Computed values

TiPt<sub>2</sub>Al (No. 99) was studied in DFT-LDA, where its average DOS within approximately ±0.2 eV of the Fermi level equals 0.515 states/eV per atom and its mean magnitude of the group velocity on the Fermi surface equals 3.138 10⁵ m/s.